Calculated properties

formula, space group, system, functional, remark, result
Ba₂YMoO₆(110) slab, Fm-3m, 11.8 Å film, r²SCAN+SOC, doubtful: it includes the strain energy of another functional's geometry, surface energy 1.35 J/m²
Mg₂NbPd₃, P4/mmm, -, GGA-PBEsol, -, bulk modulus 132 GPa